DFT results

Compound & Case & Theory & Remark & Result \\
\hline
SiO₂(101) (α-cristobalite, single SiOH: 4.9 nm⁻²) & Al atom (bonded to C, and to O of the surface) of intact adsorbed AlMe, surface coverage 0.61 nm⁻² & HSE06 ΔSCF on r²SCAN+rVV10 geometries & not checked against measurements & core-level Al 2p3/2 binding-energy shift (relative to Al bonded to C in gaseous AlMe) -2.24 eV \\
clean RuAl(110) surface & surface Al atom (bonded to 6 Ru and 3 Al, and to Co of the adsorbate; level with the adsorbate-free surface's top heavy atom; one of 2 alike) beside intact adsorbed CoCp2, surface coverage 1.00 nm⁻² & PBEsol ΔSCF on r²SCAN+rVV10 geometries & its lab check passed, but had no case like this; partly dissociated, with a bond stretched by over 18%; at best metastable, as a reacted form is lower & binding energy offset of the aluminum 2p3/2 photoemission peak from the substrate's own peak 0.46 eV \\
hydroxylated α-Al₂O₃(0001) slab carrying 15.3 bridging OH groups per square nanometer of surface & Al atom (in AlCl2; bonded to 2 Cl, and to 3 O of the surface) of the adsorbed product of the step O-H* + AlCl3 → O-AlCl2* + HCl, surface coverage 0.73 nm⁻² & PBEsol ΔSCF on r²SCAN+rVV10 geometries & not checked against measurements; the product may have lower forms & Al 2p3/2 chemical shift referenced to the aluminum atom bonded to 3 Cl in the free AlCl₃ molecule -3.98 eV \\
gaseous fluorodimethylaluminium (AlMe2F) & Al atom (bonded to F and 2 C), molecule in isolation & PBEsol ΔSCF on r²SCAN+rVV10 geometries & its lab check passed, but lacked some of these elements & Al 2p3/2 chemical shift referenced to the aluminum atom bonded to 3 Cl in the free AlCl₃ molecule -2.01 eV \\
AlN(101̄0) with one NH₂ on each surface Al atom and one H on each surface N atom & Al atom (in AlClH2N; bonded to N and Cl, and to 2 N of the surface) of the adsorbed product of the step N-AlMeCl* + NH3 → N-AlCl(NH2)* + CH4 (earlier: AlMe2Cl monomer binds at N-H and loses Me as CH4), surface coverage 1.08 nm⁻² & r²SCAN ΔSCF on r²SCAN+rVV10 geometries & not checked against measurements; the product may have lower forms & ΔBE(Al 2p3/2) vs. Al bonded to 2 C and Cl in AlMe2Cl(g) -2.32 eV; initial-state part of the Al 2p3/2 shift (relative to Al bonded to 2 C and Cl in gaseous AlMe2Cl) -0.91 eV; final-state (screening) part of the Al 2p3/2 shift (relative to Al bonded to 2 C and Cl in gaseous AlMe2Cl) -1.41 eV \\
bare NiAl(110) & surface Al atom (bonded to 6 Ni and 2 Al, and to F and N of the adsorbate; 0.3 Å above the adsorbate-free surface's top heavy atom) beside reacted NF3 (split into N (on Al and Ni) and 3 × F (on Al)), coverage 1.08 per nm² & PBEsol ΔSCF on r²SCAN+rVV10 geometries & its lab check passed, but had no case like this; other products may be lower & binding energy offset of the aluminum 2p3/2 photoemission peak from the substrate's own peak 0.63 eV \\